Formula, Case, Functional, Remark, Bader charge of the reacting W atom at the transition state [e], Bader charge of the reacting C atom at the transition state [e], Bader charge of the reacting H atom at the transition state [e]
bare W(110), "reaction Ru(EtCp)2 → C14H17Ru* + H* (by C-H scission; Ru(EtCp)2 = bis(ethylcyclopentadienyl)ruthenium) at a full inhibitor layer of (dimethylamino)trimethylsilane (bound by SiMe3(NMe2) → SiC5H14N* + ½ H2; 2.0 per nm²), less one molecule per cell,, 1.48 nm² cell", r²SCAN+rVV10, other bonds change too, 0.24, -0.41, -0.12